Simulation summary

compound, space group, case, theory, remark, result
InGaZnO4 with an amorphous structure, -, "O atom (bonded to 1 In, 1 Ga and 1 Zn; to 2 In, 1 Ga and 1 Zn without the defect; 2.34 Å from the defect) at an O vacancy holding one H (charge +1; as H on metal; the missing O was bonded to 1 In, 1 Ga and 2 Zn; nearest metals Ga at 1.9 Å, In at 2.3 Å, Zn at 2.6 Å, Zn at 3.1 Å and In at 3.6 Å)", r2SCAN, "not checked against measurements; a learned potential made the glass; includes a lasting rearrangement of the glass; without the cell's charged background, about 0.2 eV higher per unit of positive charge; with the core hole its sign may differ", initial-state O 1s binding-energy shift (relative to its element's mean in the defect-free film) -0.43 eV; initial-state O 1s binding-energy shift (relative to the same atom without the defect) -0.30 eV
α-Al2O3, R-3c, "Mn incorporated on the Al sublattice, isotropic average, defect density 1e20 cm-3, -1 charge state, 5 unpaired spins, electron-phonon scattering not included", PBEsol (partly with r2SCAN force constants) + T-matrix and Boltzmann transport, the same calculation in r2SCAN missed its lab check on dopants that give free carriers; the defect's scattering is probably a little low; leaves out scattering by the defect's spin or reorientation, lattice thermal conductivity at 300 K (with only the defect's force-constant change) 32.6 W/(m K)
a-SiO2 (4.1 OH/nm²), -, "reaction O-H* + Mo(cht)(CO)3 → O-Mo(CO)3(cht·H)* (Mo(cht)(CO)3 = tricarbonyl(cycloheptatriene)molybdenum) at a full inhibitor layer of butylphosphonic acid (bound by BuPO3H2 + OH* → PC4H10O3* + H2O; 3.4 per nm²), simulation cell cross-section 1.45 nm²", r2SCAN+rVV10, an unconfirmed saddle; one patch of a glass that a learned potential made; the slab has a lower form, Bader charge of the reacting O atom at the transition state -1.51 e; Bader charge of the reacting H atom at the transition state 0.43 e; Bader charge of the reacting Mo atom at the transition state 1.49 e; Bader charge of the reacting C atom at the transition state -0.33 e
reaction CH3C(C)C(CH2)O* + O* → CH3C(C)C(CH)O* + OH* on the Ru(0001) surface, -, -, harmonic transition-state theory on r2SCAN+rVV10//rev-vdW-DF2, the same calculation in rev-vdW-DF2 missed its lab check on barriers, "log10 of the forward rate constant in s⁻¹ (200 °C, per site at unit coverages) -7.1; log10 of the forward rate constant in s⁻¹ (300 °C, per site at unit coverages) -3.5; log10 of the forward rate constant in s⁻¹ (400 °C, per site at unit coverages) -1.0; log10 of the backward rate constant in s⁻¹ (300 °C, per site at unit coverages) 2.4"
ferroelectric Pca21-phase HfO2 with uncompensated V_O (1.56% of O sites), -, "mechanically free, Hf32O63 cell, monodomain, long axis as 1, polarization as 3, sign of P taken from the fluorite reference", r2SCAN, not checked against measurements, elastic constant C11 388 GPa; elastic constant C22 410 GPa; elastic constant C33 397 GPa; elastic constant C23 131 GPa; elastic constant C13 112 GPa; elastic constant C12 149 GPa
clean Rh(111), -, "surface Rh atom (bonded to 9 Rh, and to N of the adsorbate; 0.1 Å above the adsorbate-free surface's top heavy atom; one of 4 alike) beside the adsorbed product of the step N2H4 → NH2* + NH2* (N2H4 dissociates at its N-N bond), coverage 1.01 × 10¹⁴ cm⁻²", r2SCAN ΔSCF on r2SCAN+rVV10 geometries, the product may have lower forms, "core-level Rh 3d5/2 binding energy (from the Fermi level, calibrated to one measured line) 307.15 eV; core-level Rh 3d5/2 binding-energy shift (relative to the substrate's own line) -0.06 eV; initial-state part of the Rh 3d5/2 shift (relative to the substrate's own line) -0.20 eV; final-state (screening) part of the Rh 3d5/2 shift (relative to the substrate's own line) 0.14 eV"
gaseous BCl3(thf)⁺, -, "doublet, cation of: trichloro(tetrahydrofuran)boron", ωB97X-D3(BJ), -, zero-point energy 3.499 eV
CuAu-ordered GaAlAs2, P-4m2, "Ru incorporated on the Al sublattice, alloy with an ordered atomic arrangement", r2SCAN with HSE06 band edges, less sure for a partly filled d or f shell, transition level above valence band (+1/0) 0.91 eV; transition level below conduction band (+1/0) 0.93 eV; transition level above valence band (0/-1) 1.36 eV; transition level below conduction band (0/-1) 0.49 eV
amorphous In-Ga-Zn oxide (In:Ga:Zn = 1:3:2), -, "O atom (bonded to 3 Ga; 3.66 Å from the defect) at interstitial H (charge -1; as a hydroxyl; nearest metals Ga at 2.5 Å, Zn at 2.5 Å, Ga at 2.6 Å, In at 3.0 Å and Zn at 3.4 Å)", r2SCAN, "not checked against measurements; a learned potential made the glass; metals trap two of the electrons, and in HSE06 such forms are almost never as stable as charge +1; without the cell's charged background, about 0.2 eV higher per unit of positive charge; with the core hole its sign may differ", initial-state O 1s binding-energy shift (relative to its element's mean in the defect-free film) -0.20 eV; initial-state O 1s binding-energy shift (relative to the same atom without the defect) -0.43 eV
"anatase TiO2:Gd,H (1 Gd replacing Ti, 1 interstitial H, 8-formula-unit cell)", -, "lowest-energy configuration found, relaxed to zero stress, space group P1, parent anatase axes with a ≤ b, single domain at 0 K and constant strain", r2SCAN+rVV10 with PBEsol's Born charges and ε∞, "this method missed its lab check; the cell is polar, so this may be a frozen ferroelectric's response", "permittivity between fields of ±1 MV/cm (along b) 56.6; polarization induced by 1 MV/cm (along b, in the stiffer sense) 4.88 μC/cm²; energy density stored at 1 MV/cm (along b, in the stiffer sense) 2.32 J/cm³; polarization induced by 1 MV/cm (along b, in the softer sense) 4.97 μC/cm²; energy density stored at 1 MV/cm (along b, in the softer sense) 2.37 J/cm³"
overlayer of NO on Al-terminated Al3Ta(110), -, cell cross-section 1.4 nm^2, rev-vdW-DF2, -, work function (0.7 per nm²) 4.36 eV
gas-phase dissociative electron attachment e⁻ + MoO2Cl(OEt) → MoO2Cl + OEt⁻, -, -, PBE0-D3(BJ)//ωB97X-D3(BJ), not checked against measurements, thermochemical threshold energy at 0 K 2.61 eV
oxygen vacancy (V_O) close to the interface between amorphous SiO2 and amorphous InGaZnO4, -, "within a-InGaZnO4, 1.2 Å beyond interface 2, first shell of 3 In", HISS, one site in one model; a metastable level in HSE06; the same calculation in HSE06 missed its lab check, transition level above valence band of amorphous InGaZnO4 (+1/0) 2.29 eV
Heusler MgNi2In, Fm-3m, -, r2SCAN + Boltzmann transport, this method missed its lab check, phonon-limited resistivity at 295 K 6.36 μΩ cm; phonon-limited resistivity at 373 K 8.18 μΩ cm; phonon-limited resistivity at 673 K 15.0 μΩ cm
clean NiAl(110) surface, -, "surface Ni atom (bonded to 6 Al and 3 Ni, and to Ti of the adsorbate; 0.2 Å below the adsorbate-free surface's top heavy atom) beside intact adsorbed TiF4, coverage 1.08 × 10¹⁴ cm⁻²", r2SCAN+rVV10, -, shortest bond length Ni-Al 2.34 Å; longest bond length Ni-Al 2.63 Å; shortest bond length Ni-Ni 2.70 Å; longest bond length Ni-Ni 2.77 Å; bond length Ni-Ti (to the adsorbate) 2.24 Å
unsupported 6-cation-layer (010) slab cleaved from ferroelectric o-ZrO2 (Pca21), -, "polar c axis, coverage of 2 H2O per 27 Å² on each face", r2SCAN+rVV10, this method missed its lab check, "surface energy (mean of both faces, relative to the crystal and free H2O at 0 K) -0.12 J/m²; energy change from the bare film (per H2O taken up, negative if favorable) -1.856 eV"
C vacancy near the interface of SiO2 on 4H-SiC(1-100), -, "4-fold Si-coordinated site in 4H-SiC, 5.6 Å away from interface 1", HSE06, one site in one model; a metastable level; this method missed its lab check, transition level above valence band of 4H-SiC (0/-1) 2.66 eV; transition level below conduction band of 4H-SiC (0/-1) 0.48 eV; transition level above valence band of amorphous SiO2 (0/-1) 4.81 eV; transition level below conduction band of amorphous SiO2 (0/-1) 2.66 eV
clean Si(111)-2×2 with adatoms, -, "band of the antisymmetric Si-H stretch of SiH3 bonded to Si (2 modes per cell) at the reacting site after the step SiH4(g) → SiH3* + H* (at an adatom and the nearest rest atom (bare Si and bare Si)), supercell cross-section 1.5 nm²", rev-vdW-DF2, the product may have lower forms, mean length of the stretching bonds 1.498 Å
addition RuO4(g) + N2H4(g) → RuO3(NH2NH)(OH)(g), -, -, PBE0-D3(BJ)//ωB97X-D3(BJ), "not checked against measurements; a species has a lower, rearranged form", reaction enthalpy at 298 K -4.9 kJ/mol
H-passivated 4H-SiC(0001) surface with bilayer steps, -, "reaction H* + H* → H2(g) (recombinative desorption) at an atom of a step's edge and a top atom bonded to it (C-H and Si-H), periodic surface cell, 2.62 nm²", transition-state theory on rev-vdW-DF2//r2SCAN+rVV10, r2SCAN+rVV10 missed its lab check on barriers, log10 of the rate constant of crossing the barrier in s⁻¹ (1100 °C) 1.7; log10 of the rate constant of crossing the barrier in s⁻¹ (1350 °C) 3.6; log10 of the rate constant of crossing the barrier in s⁻¹ (1600 °C) 4.9
"Hf0.5Zr0.5O2 + 18.8 at.% Yb (cation basis), orthorhombic Pbca, antipolar, with 4.69% of O sites empty to balance the dopant charge", -, "stress-free, Hf13Zr13Yb6O61 SQS supercell, one configuration", HSE06 on r2SCAN+rVV10 geometries, not checked against measurements; the polar phase is strongly distorted; a more distorted form of the stress-free antipolar phase is lower; 4f levels left out, highest filled level relative to the polar Pca21 phase's (aligned at the anions) -0.01 eV; lowest empty level relative to the polar Pca21 phase's (aligned at the anions) 0.41 eV
"polar o-phase HfO2 with Zr replacing 25% of the cations plane by plane, in adjacent cation planes normal to its b axis", -, "Pbcm-mediated uniform switching, O displaced through the metal planes, Hf24Zr8O64 supercell, no external stress", HSE06 on r2SCAN+rVV10 geometries, not checked against measurements, switching barrier 191.0 meV per formula unit
B11 ZrAg, -, relaxed using the r2SCAN functional, PBEsol, -, ballistic conductance per area (across the (001) plane) 0.490 ×10¹⁵ S/m²; ballistic conductance per area (across the (100) plane) 0.616 ×10¹⁵ S/m²; ballistic conductance per area (across the (110) plane) 0.586 ×10¹⁵ S/m²; ballistic conductance per area (across the (101) plane) 0.595 ×10¹⁵ S/m²; ballistic conductance per area (across the (111) plane) 0.588 ×10¹⁵ S/m²
dissociation of gaseous GaF3(CO) into GaF3 and CO, -, -, ωB97M-V//ωB97X-D3(BJ), not checked against measurements, bond dissociation energy at 0 K 0.48 eV